Formula & Space group & System & Theory & Remark & Result \\
\hline
SrPt2ZnGe & I-4m2 & (100) surface, 4.3 Å film & HISS & - & density of states within about 0.2 eV of the Fermi level 0.345 states/eV per atom \\
Cd$_3$HgS$_2$Te$_2$ & P3m1 & (11$\bar{2}$0) surface plane, film 6.5 angstroms in thickness & HSE06 & - & ionization potential 6.0 eV \\
Ba3Ge4 & Immm & (100) surface, 6.4 Å film & r²SCAN & - & mean distance to the nearest neighbour 2.903 Å; distance between the film's outermost nuclei 4.813 Å; shortest distance between two atoms 2.449 Å \\
Ta3WMo & C2/m & (110) surface, 8.6 Å film & r²SCAN & - & surface energy 3.2 J/m² \\
HfNb$_2$Ti$_3$C$_6$ & C2/m & Cl at the C position (Cl$_{\mathrm{C}}$) (site 2 of 2), 1/18 substitution & r2SCAN+SOC & - & density of states within about 0.4 eV of the Fermi level 0.267 states/eV per atom \\
TiTaNb$_2$Co$_{12}$ & R3m & - & r²SCAN & - & density of states within about 0.4 eV of the Fermi level 0.883 states/eV per atom \\
Ni$_6$Zn$_2$C & Fm$\bar{3}$m & (111) surface plane, film 12.5 angstroms in thickness & r2SCAN+rVV10 & - & computed band gap 0.0 eV \\
Mg2HfGa5 & I4/mmm & - & PBEsol & - & computed band gap 0.0 eV \\
CuGeSiP$_3$ & - & slab cut parallel to the (010) plane, film thickness ~8 Å, plane indexed on the ordered lattice & PBEsol & - & work function 5.2 eV \\
Hf$_2$S$_3$Se & Pm & two-dimensional crystal, 2-layer slab & GW (G0W0 from r2SCAN) & - & computed smallest direct gap 2.181 eV \\
MoZn3 & P63/mmc & (0001) surface, 15.5 Å film & SG4 & - & work function 4.4 eV \\
Ti$_3$Ir & Fm$\bar{3}$m & (110) surface plane, film 6.6 angstroms in thickness & r2SCAN+SOC & - & surface energy 2.1 J/m² \\
CoPd$_6$Zn & P4/mmm & neutral Co-site vacancy (V$_{\mathrm{Co}}$), 32-atom host supercell, chemical potentials taken from the elemental phases & r2SCAN+rVV10 & doubtful: it includes the strain energy of another functional's geometry & defect formation energy 1.4 eV \\
Sc4PtCu2Ga & R-3m & (10-10) surface, 6.6 Å film & r2SCAN+SOC & - & work function 3.4 eV \\
In4P3As & - & (11-20) film, about 10 Å thick ({110} on the underlying cubic axes), with N for the outermost As & PBEsol & - & computed smallest direct gap 0.761 eV \\
CaTiF6 & Fm-3m & (001) surface, 8.2 Å film & SOGGA & - & computed smallest direct gap 4.875 eV \\
HfPd$_5$Cu$_2$ & I4/mmm & (100) surface plane, film 4.0 angstroms in thickness & PET-OMat-S (machine-learned potential) & - & surface energy 1.6 J/m² \\
FeCoNi & P4/mmm & (110) surface, 6.9 Å film & PBEsol & - & surface energy 2.7 J/m² \\
Y$_3$AgZn$_2$ & P4/mmm & (101) surface plane, film 10.1 angstroms in thickness & r²SCAN & - & work function 3.4 eV \\
Ca$_3$Mg$_4$La & P4/mmm & - & r2SCAN+SOC & - & density of states within about 0.2 eV of the Fermi level 0.963 states/eV per atom \\
IrAu$_2$Zn$_5$ & C2/m & - & r²SCAN & - & lattice constant a 5.682 Å; lattice constant b 5.682 Å; lattice constant c 7.796 Å \\
Ba2YNbO6 & Fm-3m & (110) surface, 8.9 Å film & r²SCAN & - & mean distance to the nearest neighbour 2.153 Å; distance between the film's outermost nuclei 8.520 Å; shortest distance between two atoms 1.837 Å \\
HfZr4Se7Te3 & P3m1 & - & HSE12s & - & density of states within about 0.4 eV of the Fermi level 0.142 states/eV per atom \\
matlockite-type PbFI & - & two-dimensional crystal, 1 ML & HSE06 & - & computed smallest direct gap 3.636 eV \\
TiCr$_2$ & Fd$\bar{3}$m & Si at the Cr position (Si$_{\mathrm{Cr}}$), 1/16 substitution & r²SCAN & - & substitution energy -1.5 eV \\
Mg2Zr2Ti & I4/mmm & (110) surface, 8.5 Å film & r²SCAN & - & mean distance to the nearest neighbour 2.939 Å; distance between the film's outermost nuclei 6.721 Å; shortest distance between two atoms 2.803 Å \\
Sn$_4$SeTe$_3$ & P2/c & Sb at the Se position (Sb$_{\mathrm{Se}}$), 1/4 substitution & optB88-vdW & doubtful: it includes the strain energy of another functional's geometry & substitution energy 1.0 eV \\
Sr3CuSn3 & P-1 & neutral Sn vacancy (next to 3 Cu), 28-atom cell, from the pure elements & HSE06 & doubtful: it includes the strain energy of another functional's geometry & defect formation energy 1.4 eV \\
Pd$_5$Zn$_2$Si & Pbam & Cu at the Zn position (Cu$_{\mathrm{Zn}}$), 1/8 substitution & r²SCAN & - & density of states within about 0.4 eV of the Fermi level 0.269 states/eV per atom \\
MnFeB$_8$ & P2/m & - & HISS & - & volume 7 Å³ per atom \\
Nb3V3C4 & Amm2 & - & HSE06 & - & computed band gap 0.0 eV \\
scheelite-type scandium vanadate & I4$_1$/a & neutral vanadium-site vacancy (v$_{\mathrm{V}}$), 24-atom host supercell, chemical potentials taken from the elemental phases & PBEsol & - & defect formation energy 15.4 eV \\